Computed values

Task: estimate the PBEsol result for an ultrathin sheet of AgBP₂S₆ (under an in-plane biaxial strain of +1.5%).
Answer: mean electron mass 0.65 m_e

Q: What does PET-MAD-S 1.6 (machine-learned potential) give for tetragonal ordered CuIn₀.₅Ga₀.₅Se₂ (No. 82) (+1% (001) biaxial strain)?
A: The volume is 23 Å³/atom.

Q: What does MACE-MPA-0 (machine-learned potential) give for orthorhombic GeTe (remark: doubtful: it includes the strain energy of another functional's geometry)?
A: The energy relative to the rocksalt structure is 2.91 meV/atom.

Task: estimate the PBE result for monoclinic HfSnTi₂O₈ (No. 3).
Answer: calculated smallest direct gap 2.939 eV

Task: estimate the PBE+D3(BJ) result for InGa5Al2Se8 (P3m1) (+3% biaxial strain in the (0001) plane, other dimensions held).
Answer: mean distance to the nearest neighbour 2.522 Å, shortest distance from Ga to its first shell of neighbours 2.464 Å and longest distance from Ga to its first shell of neighbours 2.625 Å

Task: estimate the LDA result for hexagonal ordered W₀.₅Mo₀.₅Co₃ (No. 187) (+0.5% (0001) biaxial strain).
Answer: density of states within about 0.2 eV of the Fermi level 0.977 states/eV per atom, spin polarisation near the Fermi level -0.83 % and largest spin moment on one atom 0.163 μB

Task: estimate the MS2 result for ThCr2Si2-type SrPd₂Sb₂.
Answer: energy of formation -0.8 eV/atom

Q: What does PBE+D2 give for rhombohedral Cd₂Zn₅O₇ (No. 160) (remark: doubtful: it includes the strain energy of another functional's geometry)?
A: The energy of formation is -1.3 eV/atom.

Q: What does HSE06 give for trigonal AlLuO₃ (No. 156)?
A: The calculated smallest direct gap is 4.897 eV.

Q: What does PBE give for hexagonal Sc₂CO (No. 187)?
A: The density of states within about 0.2 eV of the Fermi level is 0.067 states/eV per atom.

Task: estimate the PBEsol result for tetragonal ordered Sc₀.₂₅In₀.₂₅Al₀.₅N (No. 82).
Answer: lattice constant a 4.685 Å, lattice constant c 9.072 Å, density 4.500 g/cm³, mean distance to the nearest neighbour 1.958 Å, shortest distance from N to its first shell of neighbours 1.902 Å and longest distance from N to its first shell of neighbours 2.159 Å

Q: What does GFN1-xTB (tight binding) give for trigonal ordered Si₀.₅Ge₀.₅ (No. 156) (under an applied pressure of 1 GPa)?
A: The lowest optical phonon at the zone centre (negative if imaginary) is 47.09 cm⁻¹.

Task: estimate the AM05 result for Cu2FeSSe2 (P3m1) (+2% uniaxial strain along [11-20]).
Answer: net moment 0.3 μB/atom

Q: What does LDA give for orthorhombic TiWSiGe (No. 25)?
A: The density of states within about 0.2 eV of the Fermi level is 0.431 states/eV per atom.

Task: estimate the LDA result for monoclinic ordered YSc₀.₅In₀.₅N₂ (No. 10) (-2.4% (001) biaxial strain).
Answer: hole mass (harmonic mean over directions) 0.423 m_e, energy relative to the unstrained cell 19.89 meV/atom and mean in-plane stress, positive in tension -10.74 GPa

Task: estimate the PBE+D3(BJ) result for trigonal ordered MoS₁.₇₅Se₀.₂₅ (No. 156) (-1.5% (0001) biaxial strain).
Answer: strain normal to the (0001) plane 0.536 %